Computed values

PBEsol on r2SCAN+rVV10 geometries run on Y dopant on the Hf site at the 180° (010) domain wall in orthorhombic Pca2_1 HfO2, with the tetragonal pattern kept and the polar layers in register, at -2% biaxial strain across the polar axis, charge -1, defect at (0, 0, 0) of the non-polar parent's cell, one defect per 52 Å² of wall (remark: not checked against measurements; uncorrected for its images' field, which can attract the wall) finished: unsigned energy difference of the defect between the two domains = 0.000 eV
r2SCAN+rVV10 run on N dopant on the O site at the 180° (010) domain wall in orthorhombic Pca2_1 ZrO2, with the tetragonal pattern kept and the polar layers in register, charge -1, defect at (0.25, 0.75, 0.25) of the non-polar parent's cell, 3-fold O site, one defect per 54 Å² of wall (remark: not checked against measurements; uncorrected for its images' field, which can attract the wall) finished: unsigned energy difference of the defect between the two domains = 0.001 eV
HSE06 on r2SCAN+rVV10 geometries run on Sr in place of Hf paired with a vacancy of O at the 180° domain wall on (100) in polar orthorhombic (Pca21) Hf0.5Zr0.5O2, with the tetragonal pattern reversed and the polar layers in register, cations ordered in planes that alternate along c, charge 0, defect at (0, 0, 0) and (0.25, -0.25, 0.25) of the non-polar parent's cell, 3-fold O site, one defect per 51 Å² of wall (remark: not checked against measurements) finished: unsigned energy difference of the defect between the two domains = 0.004 eV